Relaxed structures from a DFT study of interstitial O near the interface of Al2O3 on Al0.25Ga0.75N(0001)

They can include metastable forms and reference structures, such as a clean host or a free molecule. Learned potentials proposed many of the starting structures, and made any amorphous part.

A periodic cell (Al142Ga112H8N150O159, charge +2, net moment 2 μB), relaxed in HSE06:
571
Lattice="11.037 11.47 0 -11.92 11.47 0 -0.3357 -0.4538 23.5157" pbc="T T T"
N -8.438 12.362 0.016
N -6.347 14.65 0.047
N 2.524 3.999 0.116
N -0.536 4.795 0.106
N -3.633 5.53 0.053
N 0.801 10.098 0.066
N 2.087 15.463 0.124
N -0.972 16.265 0.115
N -4.079 16.962 0.073
N 0.353 21.563 0.066
N 0.345 1.684 0.201
N 4.706 6.29 0.207
N -4.56 8.611 0.184
N 6.916 8.592 0.194
N -7.538 9.345 0.249
N -0.076 13.155 0.225
N -3.196 13.87 0.153
N 8.262 13.873 0.15
N 4.269 17.79 0.185
N 1.73 7.08 0.282
N -1.44 7.856 0.32
N 3.941 9.333 0.265
N -2.366 10.929 0.327
N 9.1 10.927 0.336
N -5.39 11.642 0.318
N 6.087 11.631 0.284
Al 4.764 13.004 0.334
N 1.288 18.552 0.281
N -1.885 19.314 0.332
Ga 6.919 15.229 0.629
Ga -1.01 3.009 0.741
Ga 2.561 10.622 0.74
Al -6.755 12.932 0.725
Ga 1.752 13.647 0.718
Ga -9.744 13.652 0.718
Ga -1.451 14.481 0.745
Ga -4.578 15.186 0.681
Ga 3.871 15.975 0.717
Ga 1.215 5.249 0.795
Ga -1.901 6.013 0.789
Ga -4.942 6.788 0.764
Al 3.481 7.564 0.845
Ga 0.352 8.35 0.84
Ga -8.92 10.634 0.753
Ga -0.53 11.338 0.805
Ga -7.606 15.931 0.762
Ga 0.772 16.727 0.796
Ga -2.354 17.469 0.804
Ga -5.386 18.223 0.774
Al 3.037 19.065 0.83
Ga -0.093 19.826 0.849
Ga -0.969 22.811 0.801
Ga -2.816 9.102 0.891
Ga 8.663 9.091 0.899
Al -5.821 9.849 0.855
Al 5.659 9.822 0.865
Al -3.644 12.193 0.877
Al 7.831 12.193 0.882
N 4.825 13.344 2.247
N -0.978 2.962 2.702
N 4.305 4.481 2.726
N -4.961 6.814 2.73
N 6.519 6.761 2.734
N 3.389 7.541 2.738
N -5.828 9.897 2.744
N 2.495 10.6 2.734
N -8.939 10.676 2.718
N 10.946 11.369 2.748
N -6.76 12.863 2.673
N -9.779 13.638 2.698
N 1.72 13.615 2.738
N -1.414 14.441 2.706
N -4.529 15.183 2.686
N 7.007 15.254 2.658
N 3.845 16.038 2.699
N 2.938 19.059 2.723
N 1.23 5.291 2.754
N -1.851 6.024 2.75
N 0.377 8.28 2.788
N -2.759 9.091 2.812
N 8.72 9.081 2.822
N 5.668 9.81 2.762
N -0.542 11.365 2.758
N 7.779 12.138 2.775
N -3.687 12.15 2.759
N 0.797 16.763 2.759
N -2.312 17.477 2.765
N -0.055 19.774 2.794
N 4.612 12.43 3.097
Ga 2.542 3.968 3.341
Ga -3.612 5.561 3.347
Ga -7.621 9.388 3.343
Al -5.429 11.657 3.335
Al -8.487 12.405 3.334
Ga -0.123 13.167 3.348
Ga -6.291 14.657 3.316
Ga 5.273 14.98 3.337
Ga 2.105 15.453 3.339
Ga 4.293 17.829 3.344
Ga 0.361 1.696 3.352
Ga -0.533 4.74 3.374
Ga 4.747 6.261 3.351
Al 1.67 7.024 3.372
Ga -1.421 7.805 3.378
Ga 6.973 8.502 3.412
Ga -4.533 8.597 3.4
Ga 3.857 9.322 3.354
Ga 0.744 10.061 3.397
Ga -2.337 10.888 3.392
Ga 9.191 10.871 3.395
Ga -3.201 13.939 3.351
Ga 8.291 13.947 3.354
Ga -0.977 16.216 3.38
Ga -4.087 16.947 3.357
Al 1.233 18.517 3.368
Ga -1.85 19.265 3.383
Ga 0.367 21.583 3.395
Al 6.215 11.424 3.482
Al 2.753 12.261 3.451
N -5.405 11.645 5.238
N 5.191 14.675 5.242
N 0.306 1.715 5.311
N -2.705 2.464 5.313
N 2.538 3.971 5.296
N -0.56 4.701 5.336
N -3.674 5.541 5.303
N -6.689 6.308 5.303
N 4.792 6.308 5.311
N 1.657 7.029 5.273
N -1.452 7.833 5.331
N -7.642 9.384 5.295
N 3.835 9.39 5.308
N -10.653 10.118 5.341
N 0.813 10.12 5.346
N -2.313 10.833 5.346
N 9.18 10.824 5.348
N 6.115 11.589 5.327
O 2.882 12.291 5.303
N -8.522 12.364 5.253
N -0.137 13.177 5.314
N -3.144 13.936 5.311
N -6.281 14.679 5.277
N 2.109 15.423 5.295
N -0.99 16.164 5.341
N -4.108 17 5.312
N 1.225 18.496 5.269
N -1.884 19.296 5.335
N 6.991 8.539 5.365
N -4.496 8.559 5.352
Ga 2.093 2.187 5.946
Al -0.971 2.953 5.948
Ga -4.038 3.741 5.928
Ga 4.314 4.495 5.892
Ga -1.873 6.022 5.926
Al -4.952 6.809 5.909
Al 6.531 6.78 5.92
Ga -8.055 7.588 5.919
Ga 3.421 7.554 5.923
Ga 0.333 8.303 5.946
Al -2.753 9.08 5.933
Al 8.74 9.069 5.942
Ga -5.852 9.869 5.914
Al -8.929 10.63 5.925
Ga -3.647 12.144 5.928
Ga -6.751 12.895 5.9
Ga 4.857 12.908 5.92
Ga -4.514 15.193 5.92
Ga 3.867 15.99 5.907
Ga -2.319 17.487 5.926
Ga -0.095 19.793 5.939
Ga -0.077 -0.088 5.969
Ga 1.218 5.241 5.951
Ga 5.632 9.8 5.972
Al 2.515 10.539 5.981
Ga -0.554 11.371 5.979
Ga 7.899 12.138 5.972
Ga 1.54 13.746 6.02
Al -1.442 14.426 5.953
Ga 0.77 16.735 5.954
N 4.267 4.491 7.831
N -4.947 6.8 7.793
N 6.533 6.797 7.804
N -2.727 9.093 7.826
N 8.753 9.092 7.834
N -8.913 10.603 7.824
N 2.564 10.601 7.84
N -6.763 12.911 7.85
N 4.708 12.907 7.825
N 3.828 15.958 7.832
N -0.058 -0.057 7.923
N 2.054 2.223 7.921
N -0.985 2.899 7.857
N -4.047 3.691 7.866
N 1.247 5.221 7.924
N -1.865 6.005 7.862
N -8.046 7.617 7.866
N 3.429 7.616 7.87
N 0.346 8.309 7.889
N -5.895 9.872 7.859
N 5.581 9.856 7.894
N -0.501 11.413 7.927
N -3.638 12.17 7.884
N 7.847 12.17 7.908
N 1.614 13.692 7.937
N -1.42 14.367 7.859
N -4.483 15.163 7.87
N 0.813 16.688 7.923
N -2.301 17.474 7.865
N -0.092 19.779 7.884
Ga -6.719 6.303 8.421
Ga 4.758 6.287 8.423
Ga -4.521 8.617 8.441
Ga -6.296 14.699 8.442
Al 0.331 1.684 8.548
Al -2.725 2.446 8.476
Al 2.57 3.963 8.482
Ga -0.572 4.713 8.51
Ga -3.64 5.523 8.475
Ga 1.675 7.042 8.516
Ga -1.427 7.787 8.512
Ga 6.971 8.597 8.462
Al -7.623 9.377 8.47
Al 3.854 9.358 8.496
Ga -10.666 10.089 8.542
Ga -2.295 10.879 8.508
Ga 9.205 10.872 8.521
Ga 6.065 11.645 8.516
Ga -5.424 11.659 8.505
Ga -8.526 12.388 8.512
Ga 2.951 12.381 8.529
Al -3.176 13.912 8.465
Ga 5.185 14.707 8.453
Al 2.132 15.449 8.502
Ga -1.015 16.183 8.514
Ga -4.078 16.982 8.476
Ga 1.238 18.522 8.513
Ga -1.858 19.255 8.513
Ga 0.791 10.082 8.559
Al -0.131 13.148 8.57
N -6.709 6.273 10.334
N 4.769 6.275 10.339
N -3.141 13.935 10.344
N -2.703 2.467 10.351
N 2.652 3.976 10.39
N -3.67 5.531 10.416
N -4.541 8.694 10.371
N 6.941 8.692 10.386
N -7.624 9.41 10.364
N 3.85 9.408 10.379
N -2.264 10.879 10.449
N -6.316 14.737 10.374
N 5.16 14.732 10.375
N 2.212 15.446 10.397
N -4.107 17.002 10.42
N 0.303 1.678 10.495
N -0.604 4.695 10.475
N 1.693 7.024 10.482
N -1.418 7.755 10.453
N -10.627 10.039 10.503
N 0.848 10.039 10.509
N 9.216 10.879 10.458
N -5.459 11.674 10.463
N 6.013 11.674 10.464
N -8.553 12.358 10.478
N 2.925 12.359 10.48
N -0.138 13.148 10.504
N -1.042 16.164 10.478
N 1.254 18.495 10.48
N -1.856 19.225 10.456
Ga -4.073 3.714 10.927
Ga 1.235 5.193 10.895
Ga -4.516 15.18 10.92
Ga 0.791 16.671 10.9
Al -1.018 2.929 11.049
Al 4.383 4.555 10.991
Ga -4.975 6.865 10.965
Ga 6.504 6.857 10.973
Ga -7.982 7.596 10.975
Ga 3.494 7.587 10.984
Ga -2.733 9.102 11.006
Ga 8.752 9.101 11.014
Al -5.885 9.906 10.989
Al 5.594 9.9 10.997
Ga -6.798 12.981 11.03
Ga 4.682 12.98 11.044
Al 3.944 16.03 10.996
Ga 2.085 2.226 11.071
Al -8.924 10.599 11.113
Al 2.55 10.594 11.121
Ga -3.641 12.154 11.063
Ga 7.841 12.153 11.066
Ga 1.64 13.699 11.084
Al -1.466 14.401 11.053
Ga -1.94 6.006 11.176
Ga 0.337 8.246 11.154
Ga -11.975 11.283 11.192
Ga -0.507 11.279 11.198
Ga -2.382 17.478 11.18
Ga -0.1 19.723 11.152
H -3.596 12.175 12.601
H 7.856 12.171 12.604
O 1.158 4.988 12.721
O -4.871 7.35 12.724
O 6.609 7.347 12.732
O -6.145 9.907 12.726
O 5.334 9.909 12.732
O -4.583 14.831 12.748
O 0.721 16.463 12.724
O -7.593 7.476 12.772
O 3.885 7.477 12.779
O -2.401 8.955 12.822
O -7.184 13.494 12.843
O 4.291 13.495 12.847
O 6.891 14.829 12.752
O -7.177 16.231 12.752
O 4.303 16.23 12.753
O -2.841 20.424 12.83
O -1.073 2.976 12.87
O -8.886 10.786 12.906
O 2.593 10.79 12.909
O -1.516 14.45 12.873
O 1.877 2.428 12.989
O -2.472 6.109 13.003
O 0.242 7.869 13.048
O -0.238 10.725 12.993
O 1.434 13.901 12.994
O -2.911 17.579 13.01
O -0.199 19.342 13.048
O -0.678 22.196 12.992
Al -3.314 7.646 13.562
Al -6.227 14.85 13.629
Al 5.25 14.852 13.636
Al -3.753 19.114 13.568
Al 0.512 3.562 13.671
Al -6.149 8.296 13.696
Al 5.331 8.293 13.702
Al 0.063 15.044 13.677
Al -2.72 2.848 13.754
Al 4.003 6.036 13.804
Al 0.843 6.368 13.789
Al -7.312 10.736 13.833
Al 4.167 10.736 13.839
Al -3.167 14.32 13.758
Al 3.561 17.51 13.801
Al 0.402 17.843 13.792
Al -0.898 9.188 13.953
Al -8.594 13.631 13.985
Al 2.881 13.633 13.993
Al -1.335 20.662 13.954
Al 1.142 11.15 14.195
Al -10.335 11.152 14.193
O -0.36 5.351 14.595
O 2.418 6.164 14.649
O -3.223 12.746 14.621
O 8.257 12.747 14.621
O -0.8 16.817 14.596
O 1.978 17.639 14.65
Al -2.14 5.703 14.791
O -4.504 8.564 14.752
O 6.975 8.562 14.758
O -6.37 11.873 14.812
O 5.113 11.873 14.814
O -7.762 14.996 14.846
O 3.715 14.999 14.846
Al -2.581 17.173 14.8
O -6.365 6.781 14.914
O 5.112 6.781 14.92
O -7.229 9.307 14.863
O 4.251 9.307 14.867
O -2.449 3.956 15.05
O -1.873 7.6 14.981
O -8.813 12.153 14.99
O 2.669 12.151 14.992
O -2.317 19.067 14.991
O 0.447 0.796 15.072
O 0.752 9.64 15.119
O -1.994 10.194 15.117
O 9.485 10.193 15.118
O 0.007 12.266 15.072
O -5.215 14.382 15.08
O 6.259 14.382 15.087
O -2.888 15.424 15.057
O 0.307 21.113 15.123
Al -1.747 11.916 15.262
Al 9.733 11.915 15.264
O 0.847 3.35 15.403
Al -4.869 12.554 15.432
Al 6.614 12.554 15.436
O 0.41 14.822 15.405
O -3.945 5.858 15.525
O -4.389 17.324 15.533
Al -3.467 9.547 15.839
Al 8.016 9.542 15.842
Al -4.96 7.242 16.006
Al 6.52 7.239 16.012
Al -3.969 4.145 16.18
Al -4.413 15.61 16.184
Al -0.111 4.74 16.328
Al -0.554 16.215 16.334
Al 2.365 6.343 16.419
O -4.201 11.014 16.406
O 7.281 11.011 16.408
Al -7.4 12.225 16.35
Al 4.085 12.221 16.351
Al 1.924 17.821 16.42
Al 0.552 1.931 16.559
Al -7.446 9.035 16.552
Al 4.036 9.024 16.553
Al 0.109 13.405 16.555
Al -7.563 15.327 16.589
Al 3.92 15.331 16.589
O -8.958 8.102 16.733
O 2.524 8.095 16.729
O -1.165 1.287 16.783
O -1.723 5.692 16.815
Al 0.995 9.096 16.765
O -1.605 12.763 16.779
O -2.164 17.16 16.822
Al 0.549 20.575 16.773
O 0.749 6.141 16.866
Al -1.828 7.472 16.897
O 0.307 17.617 16.865
Al -2.271 18.94 16.91
O -3.483 8.176 16.975
O -5.764 12.81 17.028
O 5.716 12.802 17.035
O -3.927 19.644 16.983
O -8.102 13.733 17.134
O 3.383 13.733 17.127
O 5.316 7.948 17.227
O -6.163 7.957 17.219
O -5.986 15.887 17.23
O 5.494 15.903 17.224
O 3.275 5.111 17.295
O -0.666 8.771 17.293
O -7.527 10.665 17.296
O 3.956 10.658 17.296
O 2.829 16.579 17.292
O -1.112 20.244 17.305
O -0.205 3.416 17.556
O -0.643 14.888 17.558
O -2.984 3.706 17.664
O -3.427 15.178 17.672
Al -4.756 11.763 17.925
Al 6.727 11.755 17.929
Al -1.867 2.387 17.953
O -10.413 12.808 18.009
O 1.081 12.808 17.999
Al -2.308 13.859 17.953
O -9.92 9.806 18.362
O 1.568 9.8 18.353
Al -2.388 5.249 18.545
O -3.432 12.577 18.647
Al -2.84 16.717 18.562
O 8.046 12.575 18.653
Al -8.664 13.706 18.808
Al 2.788 13.701 18.786
O -1.744 7.12 18.858
Al -6.417 7.606 18.939
Al 5.065 7.584 18.945
O -2.195 18.578 18.866
Al -1.206 9.204 18.96
Al -6.033 16.017 19.047
Al 5.448 16.055 19.04
Al -1.64 20.687 18.974
O -5.581 10.718 19.086
O 5.901 10.706 19.088
O -0.644 10.924 19.146
Al -10.402 11.388 19.102
Al 1.063 11.376 19.076
O 2.104 3.596 19.225
Al 2.924 5.224 19.243
O -2.796 10.018 19.23
O 8.683 10.018 19.236
Al -7.4 10.58 19.208
Al 4.085 10.565 19.197
O 1.655 15.067 19.223
Al 2.482 16.695 19.234
O -1.078 22.399 19.185
Al 0.276 3.36 19.335
O -6.842 5.946 19.299
O 4.647 5.923 19.311
O -7.744 8.746 19.267
O 3.739 8.733 19.272
Al -0.172 14.837 19.34
O 1.681 6.569 19.359
O 1.237 18.036 19.363
O -0.932 2.068 19.487
O -0.838 4.843 19.51
Al 1.94 8.369 19.524
O -8.531 12 19.472
O 2.949 11.991 19.468
O -1.364 13.531 19.48
O -7.137 14.668 19.531
O 4.333 14.697 19.509
O -1.283 16.311 19.517
Al 1.497 19.842 19.526
O -3.94 5.145 19.552
Al -2.077 11.861 19.559
Al 9.401 11.866 19.568
O -4.398 16.591 19.579
Al -0.184 6.577 19.692
Al -4.378 9.62 19.727
Al 7.103 9.607 19.731
Al -0.629 18.048 19.698
O -4.994 8.031 19.81
O 6.483 8.018 19.821
O 0.113 8.438 19.957
O -0.332 19.904 19.964
O -10.344 11.127 21.022
O 1.114 11.12 20.994
O 0.538 3.523 21.22
O 3.034 5.045 21.178
O -7.5 10.544 21.191
O 3.974 10.535 21.191
O -5.213 13.475 21.23
O 6.251 13.47 21.205
O 0.098 14.994 21.227
O 2.608 16.504 21.176
O -9.438 8.592 21.347
O 2.039 8.594 21.35
O -2.629 12.004 21.29
O 8.834 12.001 21.296
Al 4.782 14.382 21.338
O -8.518 13.675 21.431
O 2.953 13.668 21.409
Al -6.704 14.327 21.409
O -6.136 16.15 21.432
O 5.363 16.199 21.366
O -2.564 3.773 21.472
Al -3.884 5.077 21.477
O -0.67 6.294 21.458
O -4.254 9.691 21.499
O 7.216 9.681 21.508
Al 2.709 11.842 21.466
Al -8.745 11.851 21.542
O -2.995 15.238 21.481
Al -4.34 16.513 21.509
O -1.11 17.762 21.465
O -3.464 6.867 21.596
O -6.662 7.581 21.598
O 4.812 7.561 21.614
O -1.458 9.207 21.632
Al 0.459 9.515 21.615
O -3.913 18.312 21.615
O -1.909 20.668 21.639
Al 0.025 20.99 21.625
Al 2.233 3.556 21.742
Al -0.896 4.467 21.691
Al -4.863 8.01 21.748
Al 1.793 15.022 21.735
Al -1.338 15.938 21.7
Al 4.459 5.811 21.849
Al 6.614 7.989 21.756
Al -3.595 13.51 21.768
Al 7.872 13.512 21.752
Al 4.027 17.307 21.823
Al -7.817 8.939 21.895
Al 3.661 8.924 21.898
Al -1.855 7.47 22.007
Al -2.738 10.403 22.019
Al 8.736 10.395 22.025
Al -2.302 18.93 22.017
H 0.007 1.209 22.697
H -0.414 12.68 22.72
H 1.368 6.648 22.778
H 5.87 11.04 22.788
H -5.698 11.17 22.809
H 0.914 18.122 22.778
N 4.811 14.304 23.414
N 2.703 11.903 23.488
